compound  space group  system  method  remark  result
Mg2Sc2Co intermetallic  I4/mmm  under an applied pressure of 2 GPa  LDA  -  density of states within about 0.2 eV of the Fermi level 0.669 states/eV per atom; spin polarisation near the Fermi level -3.14 %; largest spin moment on one atom 0.404 μB
MoPd4Ag  Pmmm  +2.4% biaxial strain in the (010) plane, other dimensions held  optPBE-vdW  -  density of states within about 0.2 eV of the Fermi level 0.630 states/eV per atom; energy relative to the unstrained cell 17.92 meV/atom; mean in-plane stress, positive in tension 7.129 GPa
magnesium platinum boride (Mg2Pt4B)  Cmmm  -  vdW-DF3-opt1  -  density of states within about 0.2 eV of the Fermi level 0.301 states/eV per atom
CoPt2Al2 intermetallic  Imm2  constrained to the CoAg2Al2 lattice  r²SCAN  doubtful  density of states within about 0.2 eV of the Fermi level 0.644 states/eV per atom; spin polarisation near the Fermi level -56.97 %
Ti5Zn2Al intermetallic  I4/mmm  -  optB88-vdW  -  density of states within about 0.2 eV of the Fermi level 1.056 states/eV per atom
AsB3Ga2N4  Imm2  -  r2SCAN+D3(BJ)  -  density of states within about 0.2 eV of the Fermi level 0.122 states/eV per atom
HgSnSTe  P2/m  on the lattice of PbSnSTe  r²SCAN  -  density of states within about 0.2 eV of the Fermi level 0.300 states/eV per atom
Ti3S2Se2Te2  P3m1  -  LDA  -  density of states within about 0.2 eV of the Fermi level 0.685 states/eV per atom